Formula  Theory  Remark  Result
gas-phase reaction SnMe4 → SnMe3 + Me  r²SCAN-D4//PBE0-D3(BJ)  -  bond dissociation enthalpy at 298 K 266.1 kJ/mol
the gas-phase reaction BiH2(SMe) → BiH2 + SMe  ωB97M(2)//PBE0-D3(BJ)  not checked against measurements  bond dissociation enthalpy at 298 K 208.5 kJ/mol
gas-phase reaction SnCl4(PH3) → SnCl4 + PH3  r²SCAN-D4//PBE0-D3(BJ)  not checked against measurements  bond dissociation enthalpy at 298 K 13.6 kJ/mol
gas-phase reaction SnF4(CO) → SnF4 + CO  ωB97M-V//PBE0-D3(BJ)  not checked against measurements  bond dissociation enthalpy at 298 K 23.0 kJ/mol; Gibbs free energy of reaction at 298 K and 1 bar -13 kJ/mol; Gibbs free energy of reaction at 500 K and 1 bar -39 kJ/mol; Gibbs free energy of reaction at 700 K and 1 bar -65 kJ/mol